Simulation summary

the reaction H2* → 2 H* on Ir(111) precovered with 13.6 F per nm², 1.03 nm² cell | harmonic transition-state theory on optB88-vdW//rev-vdW-DF2 (remark: the same calculation in rev-vdW-DF2 missed its lab check on clean surfaces' barriers) | 200 °C forward rate constant, log10(k/s⁻¹): 9.8 | 300 °C forward rate constant, log10(k/s⁻¹): 10.3 | 400 °C forward rate constant, log10(k/s⁻¹): 10.7 | log10(k_rev/s⁻¹) at 300 °C, per site at unit coverages: 10.1 | log₁₀ of the reaction probability per gas-surface collision at 300 °C, without blocking by the layer: 0.0
low-density a-InGaZnO4 model with ρ = 5.24 g·cm⁻³, O atom (bonded to 1 Ga and 2 Zn; 3.07 Å from the defect) at an O vacancy (charge +2; the missing O was bonded to 2 Ga and 1 Zn; nearest metals Zn at 2.8 Å, Ga at 3.0 Å, Ga at 3.1 Å, Ga at 3.1 Å and Zn at 3.1 Å) | LAK on r²SCAN geometries (remark: such values missed their lab check; a learned potential made the glass; includes a lasting rearrangement of the glass; the sign means little, as η is near 1) | C_Q (e²qQ/h) of ¹⁷O: -4.85 MHz
hydrogen interstitial near the interface between monoclinic HfO2(001) and amorphous SiO2, 1.5 Å into the amorphous SiO2 from interface 1, bonded to 1 O at charge +1, bonded to 1 Hf + 1 Si at charge -1, Fermi level at the VBM of monoclinic HfO2, against H2 molecules | hybrid DFT (HSE06) (remark: one site in one model; the H stays a proton, with its electrons on the stack's own atoms; not checked against measurements) | formation energy for a defect charge of 0: 1.73 eV
amorphous mixed oxide of indium, gallium and zinc in the atomic proportions 1:2:1, O atom (bonded to 2 Ga and 1 Zn; 2.70 Å from the defect) at an O vacancy (charge +2; the missing O was bonded to 1 In and 2 Ga; nearest metals In at 1.8 Å, Ga at 2.1 Å, Ga at 2.9 Å, Zn at 3.2 Å and Ga at 3.3 Å) | HSE06 on r²SCAN geometries (remark: such values missed their lab check; a learned potential made the glass) | C_Q (e²qQ/h) of ¹⁷O: 5.49 MHz
a free-standing (001) film of 6 cation layers cut from polar orthorhombic (Pca21) HfO2, polar axis c, at -3% biaxial strain, bare, faces named by its polarization as cut | LDA on r²SCAN+rVV10 geometries (remark: not checked against measurements) | bulk energy change from the unstrained monoclinic (P21/c) phase to the parent crystal at the slab's strain: 100.3 meV per cation
gas-phase dissociative electron attachment e⁻ + GeH3Me → GeH2Me⁻ + H | PBE0-D3(BJ)//ωB97X-D3(BJ) (remark: not checked against measurements) | Eth (thermochemical, 0 K): 2.14 eV
(Zn, Ge)-codoped w-GaN with Zn on 16.7% and Ge on 16.7% of cation sites, 0 GPa, Ga32Zn8Ge8N48 quasirandom supercell, single configuration | DFT (r2SCAN) (remark: not checked against measurements) | lattice parameter a: 3.188 angstrom | lattice constant c: 5.195 angstrom
O-site vacancy in amorphous quaternary In–Ga–Zn–O, In:Ga:Zn = 2:1:1, 171-atom supercell, sample 3, EF at the CBM, referenced to ½O2 | HISS (remark: a learned potential made the glass; not checked against measurements; the highest saddle's energy is only estimated) | E_f + Em (lowest formation energy, long-range migration barrier), q = +2: 4.11 eV
PtSi (Pnma, no. 62), O in an interstitial position | LAK + defect scattering theory (remark: not checked against measurements; the crystal distorts easily, so it may depend on the cell; may depend on the cell's size) | Tr(Δρ0)/(3c) (c → 0): 28.7 μΩ cm per at.%
gaseous PtS2, name: platinum disulfide | B2GP-PLYP-D3(BJ)//ωB97X-D3(BJ) (remark: not checked against measurements) | vertical ionization potential: 10.03 eV | vertical first electron affinity: 3.36 eV | EA (adiabatic): 3.01 eV | vertical photodetachment energy of the anion: 3.11 eV
EtOH adsorbed on dried amorphous SiO2, with strained, exposed Si and 1.4 free OH per nm², coverage 0.69 per nm², intact | HSE06-D3//r²SCAN+rVV10 (remark: the same calculation in r2SCAN+rVV10 missed its lab check; one small patch, and a learned potential made the glass; the surface is metastable, as it has a lower form) | Ead (negative values indicate attraction to the surface): -1.40 eV
initially clean anatase TiO2(101) after adsorption of 5.2 HCl/nm², reaction HCl(g) → HCl(surface, split or whole), simulation cell with a 1.16 nm² cross-section parallel to the surface | HSE06//r²SCAN+rVV10 (remark: not checked against measurements) | average reaction energy from zero to this coverage: -0.97 eV | coverage-averaged reaction energy, 3.4 nm⁻² → this coverage: -1.02 eV
bare α-Al2O3 (0001) substrate, surface Al atom (bonded to 3 O, and to N of the adsorbate; 0.4 Å above the adsorbate-free surface's top heavy atom) beside intact adsorbed SiMe3(NMe2), surface coverage 0.73 nm⁻² | HSE06 ΔSCF on r²SCAN+rVV10 geometries (remark: its lab check passed, but had no case like this) | Al 2p3/2 relative binding energy (substrate line set to zero): -0.50 eV
amorphous mixed oxide of indium, gallium and zinc in the atomic proportions 1:3:2, O atom (bonded to 1 In, 1 Ga and 1 Zn; 2.50 Å from the defect) at interstitial H (charge -1; as H on metal; nearest metals In at 1.8 Å, Zn at 2.0 Å, In at 2.8 Å, Ga at 2.9 Å and Zn at 3.2 Å) | DFT (r2SCAN) (remark: such values missed their lab check; a learned potential made the glass; usually not the lowest form at this charge) | C_Q (e²qQ/h) of ¹⁷O: 5.56 MHz | electric-field-gradient (EFG) asymmetry η: 0.60
gas-phase dissociation Rh(acac)(C2H4)2 → Rh(acac)(C2H4) + C2H4, acac: acetylacetonato | r²SCAN-D4//ωB97X-D3(BJ) (remark: not checked against measurements) | 0 K bond dissociation energy: 1.93 eV
isolated neutral In–Ir atom pair, lowest-energy state found, with respect to the isolated atoms | scalar-relativistic CCSD(T) (remark: not checked against measurements; lacks spin-orbit coupling, which matters here) | E_int at R = 1.8 Å: 6.735 eV | E_int at R = 2 Å: 0.626 eV | E_int at R = 2.2 Å: -1.692 eV | E_int at R = 2.4 Å: -2.467 eV
amorphous In-Ga-Zn oxide (In:Ga:Zn = 4:1:1), H atom (neighbours In at 1.82 Å (which has 5 O), In at 2.12 Å (5 O), Zn at 2.24 Å (4 O); nearest O at 2.36 and 2.51 Å) at interstitial H (charge -1; as H on metal; nearest metals In at 1.8 Å, In at 2.1 Å, Zn at 2.2 Å, Zn at 2.8 Å and Ga at 3.0 Å) | DFT (r2SCAN) (remark: such values missed their lab check, which had only other elements; a learned potential made the glass; the structure isn't a minimum in HSE06; usually not the lowest form at this charge) | quadrupolar coupling C_Q(²H): 0.056 MHz | electric-field-gradient (EFG) asymmetry η: 0.28
polar orthorhombic (Pca21) Hf0.5Zr0.5O2 with Lu on 6.25% of the cation sites and compensating vacancies on 1.56% of the O sites, (001) film at +2% biaxial strain, one quasi-random Hf15Zr15Lu2O63 cell | r²SCAN+rVV10 | mean Z* of Lu: 3.85 e | mean Z* of Hf: 5.21 e | mean Z* of Zr: 5.29 e | mean Z* of O: -2.62 e
perovskite SrTiO3:Ba (1 Ba_Sr per 4 f.u.), (001) film at -3% biaxial strain, space group Cmm2, pseudocubic axes a ≤ b, single domain at 0 K and fixed strain | DFT (LDA) (remark: the same calculation in r2SCAN+rVV10 missed its lab check; for one orientation of the dopants; the cell is polar, so this may be a frozen ferroelectric's response; r2SCAN+rVV10 missed a lab check of how strain shifts anatase's soft mode; omits the quantum motion that keeps real SrTiO3 non-polar) | field-induced polarization perpendicular to the film at 1 MV/cm, for the softer field polarity: 3.55 μC/cm2 | ESD (1 MV/cm, field normal to film, softer sense): 1.82 J/cm³
amorphous Si3N4 with 4.3 NH2 and 4.3 NH per nm², reaction [C4H11N]* + MoCl5 → [C4H11N]·MoCl5 at a full inhibitor layer of butylamine (bound by BuNH2 → C4H11N*; 1.7 per nm²), less one molecule per cell,, 1.16 nm² cell | rev-vdW-DF2//r²SCAN+rVV10 (remark: not checked against measurements; its edge-sharing tetrahedra may be unusually reactive; one patch of a glass that a learned potential made; the slab has a lower form) | TS energy relative to separated reactants: 0.33 eV | transition-state energy relative to the adsorbed state: 2.08 eV | E(adsorbed products) − E(separated reactants): -0.24 eV | ΔE, separated reactants → separated products: 0.81 eV
Zr3Al (Pm-3m, no. 221), Al self-interstitial | RPBE (remark: not checked against measurements) | effective defect formation energy in the stoichiometric compound at 300 °C: 3.68 eV
gas-phase reaction Si(nPr)(OMe)3 + HF → SiF(OMe)3 + C3H8 | r²SCAN-D4//PBE0-D3(BJ) (remark: not checked against measurements; the barrier from the reactants' complex may be much higher) | ΔH^‡ at 298 K for one step, referenced to isolated reactants: 111.5 kJ mol⁻¹
the aqueous conversion of [Bi(C6H5N3)(OH)(H2O)6]²⁺ (distorted dodecahedral, singlet, ligand bound by 1 ring N, protonated at ring N) to [Bi(C6H5N3)(OH)(H2O)4]²⁺ (pentagonal pyramidal, singlet, ligand bound by 1 ring N, protonated at ring N), balanced by liquid water; ligand, in any protonation state: benzotriazole | ωB97M-V/SMD//B3LYP-D4 with no outer waters (remark: not checked against measurements) | standard Gibbs energy difference (products − reactants) at 25 °C: -21.2 kJ mol⁻¹
InGaZnO4:Hf (R3m, 25% substitution on the Ga site, [Hf] = 3.1×10²¹ cm⁻³), crystal with separate Ga and Zn layers, neutral dopants in a periodic supercell, undoped r2SCAN lattice parameters, without SOC | DFT (r2SCAN) (remark: not checked against measurements) | EF relative to the CB edge (undoped host, rigid bands, equal number of added electrons): 1.979 eV | rigid-band density of states at the Fermi level of the undoped host at the same electron concentration: 3.4e+21 per eV per cm³
clean W(110), F atom (bonded to W of the surface) of reacted hexafluorobutadiene (split into 3 × F (on W) and C4F3 (on W)), surface coverage 0.88 nm⁻² | RPBE ΔSCF on r²SCAN+rVV10 geometries (remark: its lab check passed, but had no case like this; other products may be lower) | binding energy of the F 1s photoemission line (zero at the Fermi level, calibrated using one measured line): 683.76 eV
nickel (111) surface with adsorbed AlCl, 0.85 nm² of surface per periodic cell | RPBE//rev-vdW-DF2 (remark: not checked against measurements) | average chemisorption or physisorption energy per adsorbate at 1.2 per nm², negative if bound: -2.49 eV | average chemisorption or physisorption energy per adsorbate at 3.5 per nm², negative if bound: -2.44 eV | average chemisorption or physisorption energy per adsorbate at 4.7 per nm², negative if bound: -2.45 eV | average chemisorption or physisorption energy per adsorbate at 5.9 per nm², negative if bound: -2.46 eV | average chemisorption or physisorption energy per adsorbate at 7.1 per nm², negative if bound: -2.42 eV | average chemisorption or physisorption energy per adsorbate at 8.3 per nm², negative if bound: -2.35 eV
gas-phase reaction Sn(NMe2)4 + H2S → Sn(NMe2)3(SH) + HNMe2 | CCSD(T)//PBE0-D3(BJ) (remark: not checked against measurements) | heat of reaction at 298 K (ΔH, negative if exothermic): -58.0 kJ mol⁻¹
otherwise clean GaN(11-20), reaction OH* → O* + H* (decomposition of an adsorbed fragment; the group's H moves to a surface N atom that is three or more bonds from its site, and its O atom bonds to a surface Ga atom that is two bonds from its site) at two bonded surface atoms (Ga-OH and N-H), calculated in a cell of 1.14 square nanometers | r²SCAN+rVV10 (remark: this method missed its lab check on barriers) | activation barrier (from the start of the path): 1.40 eV | reverse barrier height: 0.12 eV
Ti(HCl)(NH)Cl2 adsorbed on the N/Ti-terminated TiN(100) surface | r²SCAN+rVV10//rev-vdW-DF2 (remark: the same calculation in rev-vdW-DF2 missed its lab check; some starts fell apart, so it may be short-lived) | reaction energy to form it from solid titanium and gaseous HCl, NH3 and H2: -6.13 eV
the gas-phase dissociative electron attachment e⁻ + Sn(tBu) → Sn + tBu⁻ | B2GP-PLYP-D3(BJ)//ωB97X-D3(BJ) (remark: not checked against measurements; an atom's spin-orbit lowering may be too small) | Eth (thermochemical, 0 K): 1.97 eV
AlN(0001), with NH2 on three in four of the top Al atoms and NH3 on the rest, reaction N-H* + MoCp2H2 → N-MoH(C5H5)2* + H2 (MoCp2H2 = bis(cyclopentadienyl)dihydridomolybdenum), 1.00 nm² cell | optB88-vdW//r²SCAN+rVV10 (remark: not checked against measurements; other bonds change too; the polar slab has an unscreened field) | ΔE, separated reactants → separated products: 1.41 eV
bare C54-TiSi2(001) versus methylated amorphous SiO2 (a model of SiOCH), with 2.8 Si-CH3 and 1.4 OH per nm², initial uptake of tricarbonyl(trimethylenemethane)ruthenium after the inhibitor bis(dimethylamino)dimethylsilane (100 Pa; a layer with a one-molecule gap in each cell wherever it stays, which leaves SiOCH with none), precursor at 10 Pa | transition-state theory on optB88-vdW//r²SCAN+rVV10 (no better than guessing on published processes) (remark: r2SCAN+rVV10 missed its lab check on sticking probabilities; first steps on ideal surfaces, not a film's selectivity; one patch of a glass that a learned potential made; the slab has a lower form; the slab may have a lower form; this approach missed its lab check on selectivity; uptake on SiOCH may be too low; uptake on TiSi2(001) may be too high) | log₁₀ of the uptake-rate ratio of TiSi2(001) to SiOCH at 150 °C: 8.2